## Ti2CoAl3 [P63/mmc]
LDA results
density of electronic states g(E) within roughly 0.4 eV on either side of the Fermi level: 1.065 states/eV per atom
spin polarisation of the electronic states near the Fermi level: 0.33 %
max. atomic spin moment m_s: 0.387 μB

## tetragonal IrV7 [I4/mmm], neutral vacancy on the Ir sublattice, 32-atom cell
GAM results
density of electronic states g(E) within roughly 0.4 eV on either side of the Fermi level: 1.215 states/eV per atom

## tetragonal SnLa2Ge2 [P4/mbm], neutral vacancy on the Sn sublattice, 30-atom cell
HSE06 results
density of electronic states g(E) within roughly 0.4 eV on either side of the Fermi level: 0.348 states/eV per atom

## WMo3P6As2 [Cm]
HSE06 results
density of electronic states g(E) within roughly 0.4 eV on either side of the Fermi level: 0.128 states/eV per atom

## hexagonal Zn3Rh2Y [P6/mmm]
WC results
density of electronic states g(E) within roughly 0.4 eV on either side of the Fermi level: 0.641 states/eV per atom

## orthorhombic CoNbB2 [Pnma], Zn incorporated on the Co sublattice, 1 in 8
r2SCAN+rVV10 results
density of electronic states g(E) within roughly 0.4 eV on either side of the Fermi level: 0.476 states/eV per atom

## HfNbO4 [P-421m], neutral Nb vacancy, 24-atom cell
OFR2 results
remark: doubtful: a missing or small moment may come from starting with too little spin, or none
density of electronic states g(E) within roughly 0.4 eV on either side of the Fermi level: 0.379 states/eV per atom

## hexagonal SnCu3 [P63/mmc], Zr incorporated on the Sn sublattice, 1 in 6
r2SCAN results
density of electronic states g(E) within roughly 0.4 eV on either side of the Fermi level: 0.307 states/eV per atom

## rhombohedral CrZr7N8 [R-3m], neutral vacancy on the Zr sublattice (site 1 of 4), 48-atom cell
r2SCAN+rVV10 results
density of electronic states g(E) within roughly 0.4 eV on either side of the Fermi level: 0.269 states/eV per atom
spin polarisation of the electronic states near the Fermi level: -9.05 %
M_tot per cell: 7.319 μB
max. atomic spin moment m_s: 2.405 μB

## trigonal Al5Ag3 [P3m1]
HISS results
density of electronic states g(E) within roughly 0.4 eV on either side of the Fermi level: 0.279 states/eV per atom

## tetragonal CuCa2N2 [I4/mmm]
r2SCAN-L results
density of electronic states g(E) within roughly 0.4 eV on either side of the Fermi level: 0.622 states/eV per atom

## trigonal Fe3CrSb4 [P-3m1]
r2SCAN results
remark: doubtful: the run may have ended in a false, metastable or unconverged electronic or spin state
density of electronic states g(E) within roughly 0.4 eV on either side of the Fermi level: 0.765 states/eV per atom
spin polarisation of the electronic states near the Fermi level: -37.07 %
max. atomic spin moment m_s: 3.488 μB

## tetragonal Ir2TiCaGe [I-4m2], neutral vacancy on the Ir sublattice, 25-atom cell
LDA results
density of electronic states g(E) within roughly 0.4 eV on either side of the Fermi level: 0.741 states/eV per atom

## PdAl3 [Pnma]
AM05 results
density of electronic states g(E) within roughly 0.4 eV on either side of the Fermi level: 0.283 states/eV per atom

## tetragonal BiInAu4Sb2 [I4/mmm], neutral In-on-Bi antisite defect, 32-atom cell
LDA results
density of electronic states g(E) within roughly 0.4 eV on either side of the Fermi level: 0.460 states/eV per atom

## tetragonal GaZn3Sr [I4mm], neutral vacancy on the Zn sublattice (4-fold site), 25-atom cell
HISS results
density of electronic states g(E) within roughly 0.4 eV on either side of the Fermi level: 0.375 states/eV per atom